DFT results

* amorphous InGaZnO4, O atom (bonded to 3 In and 1 Ga; 3.27 Å from the defect) at an O vacancy holding one H (charge +1; as H on metal; the missing O was bonded to 1 In, 1 Ga and 2 Zn; nearest metals Ga at 1.9 Å, Zn at 2.3 Å, Zn at 2.4 Å, In at 2.5 Å and Zn at 3.2 Å): HSE06 on r2SCAN geometries (remark: such values missed their lab check; a learned potential made the glass) quadrupole coupling C_Q of ¹⁷O -2.74 MHz